YPd7 (space group Fm-3m, cubic) was studied in r2SCAN, where its nearest-neighbour Pd–Pd distance equals 2.83 Å and its shortest Y–Pd bond length equals 2.83 Å.
Within r2SCAN, Ti3Rh2Pt (space group Cmmm) is found to have a Vzz at the Rh nucleus of 4.10 ×10²¹ V/m² and an asymmetry parameter η of the Rh EFG tensor of 0.05.
ScPaV2O8 (space group I-4) was studied in r²SCAN shifted to the HSE06 gap, where its calculated absorption threshold measured from the band-gap energy equals 0.15 eV, its direct absorption onset at α = 10 μm⁻¹ equals 2.45 eV, its direct absorption coefficient at 589 nm equals 0.00 per μm and its limiting efficiency of a 0.5-micrometre-thick solar cell based on the direct absorption spectrum equals 15.0 %.
Ba2Pd6ZnGa (space group C2/m, monoclinic) was studied in r2SCAN, where its reflectance at a wavelength of 450 nm equals 52 %, its reflectance at a wavelength of 550 nm equals 52 %, its reflectance at a wavelength of 633 nm equals 49 % and its reflectance at a wavelength of 650 nm equals 48 %.
Within r²SCAN+rVV10 shifted to the HSE06 gap, Na(NO3)2(O2) (space group P-1, triclinic) is found to have a real part of the refractive index at 589 nm with the electric field 42° off the b axis of 1.21, a RI at 589 nm (vibration direction 43° from a) of 1.39 and a RI at 589 nm (vibration direction 52° from a) of 2.21.
Ni2CoTeO6 (space group R3, rhombohedral) was studied in r²SCAN+U, where its pressure derivative of the band gap equals 15.4 meV/GPa, its calculated dE_g/d ln V equals -2.70 eV, its calculated rate of change of the minimum vertical gap with the natural logarithm of volume equals -2.54 eV, its d ln M/d ln V equals 0.04 and its bulk modulus B equals 176 GPa.
Ca5In2Sn (space group I4/mcm) was studied in r2SCAN, where its resistivity × MFP, worst axis equals 42.9 ×10⁻¹⁶ Ω m².
Within r2SCAN, Mg8InGa2 (space group P-1, triclinic) is found to have a resistivity × MFP, worst axis of 14.0 ×10⁻¹⁶ Ω m².
La2CuIn (space group Fm-3m, cubic) was studied in r2SCAN, where its interband ε2 at 0.5 eV equals 39, its interband ε2 at 0.75 eV equals 67, its interband ε2 at 1 eV equals 35, its interband ε2 at 1.25 eV equals 28, its interband ε2 at 1.5 eV equals 25 and its interband ε2 at 2 eV equals 19.
Within HSE06, TcICl3 (space group Cc, monoclinic) is found to have a calculated band gap Eg of 1.9 eV.
Tl3UNp2Te6 (space group C2/m) was studied in r²SCAN+rVV10, where its shortest Np–Te bond length equals 3.16 Å, its shortest U–Te bond length equals 3.16 Å and its shortest Tl–Te bond length equals 3.44 Å.
Within r²SCAN+rVV10, Eu2Cd2As3 (space group C2/m, monoclinic) is found to have an average Bader volume per Eu atom of 20.6 Å3, an average Bader volume per Cd atom of 21.0 Å3 and an average Bader volume per As atom of 30.0 Å3.
Within r2SCAN, Sr2Pd4Ga3Sb (space group P-4m2) is found to have an average Bader volume per Sr atom of 18.6 Å3, an average Bader volume per Pd atom of 23.3 Å3, an average Bader volume per Ga atom of 17.5 Å3 and an average Bader volume per Sb atom of 24.9 Å3.
Within r²SCAN+rVV10, Ni2PtS6 (space group C2/m) is found to have a density of states effective mass of holes of 3.6 m₀, a hole effective density of states (Nv) at 300 K of 1.7e+20 cm^-3 and an energy separation ΔE to the next valence band of 0.18 eV.
Iridium-193 Mössbauer spectra of ScIrCuSi2 (space group I-4m2, tetragonal) was studied in r2SCAN, where its Ir Mössbauer isomer shift with respect to iridium metal equals 0.32 mm/s.
Li2TlReBr8 (space group P-1, triclinic) was studied in r²SCAN+rVV10, where its mean atomic volume equals 28 A^3/atom.
Within r2SCAN, NiIn2S4 (nickel indium sulfide) (space group Imma, orthorhombic) is found to have a Pugh's ductility index (B/G) of 2.48, a P-wave velocity VP of 5.16 km/s, a transverse elastic wave velocity vt of 2.64 km/s, an average sound speed v_avg of 2.96 km/s, a Debye temperature of 320 K and an amorphous limit of the lattice thermal conductivity of 0.77 W m-1 K-1.
Within r²SCAN+rVV10, C28H30N4O14S2 (space group P-1, triclinic) is found to have a shortest O–S bond length of 1.46 Å.
Within r²SCAN+rVV10, PtBi3Te (space group P2_1/m, monoclinic) is found to have an average Bader volume per Pt atom of 22.3 Å3, an average Bader volume per Bi atom of 28.1 Å3 and an average Bader volume per Te atom of 38.6 Å3.
Ni2FeAl (space group I4/mmm, tetragonal) was studied in r2SCAN, where its resistivity × MFP, worst axis equals 8.34 ×10⁻¹⁶ Ω m² and its spin polarisation of the current equals 82 %.
Cr4InAlC2 (space group P-6m2) was studied in r2SCAN, where its 11 component of the elastic stiffness tensor in Voigt notation equals 245 GPa, its 12 component of the elastic stiffness tensor in Voigt notation equals 76.1 GPa, its 13 component of the elastic stiffness tensor in Voigt notation equals 47.1 GPa, its 33 component of the elastic stiffness tensor in Voigt notation equals 243 GPa and its 44 component of the elastic stiffness tensor in Voigt notation equals 84.7 GPa.
Zr2Co3Ga (space group P63/mmc) was studied in r2SCAN, where its Co quadrupolar coupling magnitude equals 21.4 MHz, its highest zero-field quadrupole resonance frequency of the Co nuclei equals 4.20 MHz, its Vzz at the Ga nucleus equals -0.13 ×10²¹ V/m², its asymmetry parameter η of the Ga EFG tensor equals 0.00, its Ga quadrupolar coupling magnitude equals 0.544 MHz and its highest zero-field quadrupole resonance frequency of the Ga nuclei equals 0.272 MHz.
LiCeCuP2 (space group P3m1) was studied in r2SCAN, where its electron DOS mass mde equals 14 m₀, its conduction-band effective DOS at 300 K equals 1.3e+21 cm^-3, its spacing of the two lowest CBs equals 0.08 eV, its effective mass (holes) equals 1.5 m₀, its density of states effective mass of holes equals 3.2 m₀ and its hole effective density of states (Nv) at 300 K equals 1.4e+20 cm^-3.
Li3Bi2ScS6 (space group C2/m, monoclinic) was studied in r2SCAN, where its Sc quadrupolar coupling magnitude equals 1.84 MHz and its highest zero-field quadrupole resonance frequency of the Sc nuclei equals 0.379 MHz.
Within r2SCAN, La3Mg5Ag2 (space group P4/mbm, tetragonal) is found to have a resistivity × MFP, worst axis of 64.9 ×10⁻¹⁶ Ω m² and a spin polarisation of the current of 4 %.
La4SeBr5 (space group C2/m) was studied in r²SCAN+rVV10, where its reflectance at a wavelength of 450 nm equals 24 %, its reflectance at a wavelength of 550 nm equals 25 %, its reflectance at a wavelength of 633 nm equals 41 % and its reflectance at a wavelength of 650 nm equals 43 %.
Within r²SCAN+rVV10, SbP2 (space group C2/m) is found to have a resistivity × MFP, worst axis of 118 ×10⁻¹⁶ Ω m².
Within HSE06, AgPH2S4 (space group P1, triclinic) is found to have a calculated direct band gap of 3.58 eV and a calculated electronic band gap Eg with SOC included of 3.54 eV.
MgRh2P (space group Pnma, orthorhombic) was studied in r2SCAN, where its bandwidth of hyperbolic dispersion equals 0.05 eV and its average interband ε₂ between 800 and 2500 nm equals 29.
Within r²SCAN+U, CsCeNb2O7 (space group P4/mmm, tetragonal) is found to have an energy above hull (E_hull) of 22 meV per atom and a mass density of 5.51 g/cm^3.
Within r²SCAN+U, Tl2CuNiCl6 (space group I4/mmm, tetragonal) is found to have a Vzz at the Tl nucleus of 2.18 ×10²¹ V/m², an asymmetry parameter η of the Tl EFG tensor of 0.00, a Vzz at the Cu nucleus of -13.1 ×10²¹ V/m², an asymmetry parameter η of the Cu EFG tensor of 0.00, a Cu quadrupolar coupling magnitude of 69.5 MHz and a highest zero-field quadrupole resonance frequency of the Cu nuclei of 34.8 MHz.
Tb6Co2Ga (space group Immm, orthorhombic) was studied in r2SCAN, where its mean atomic volume equals 24 A^3/atom.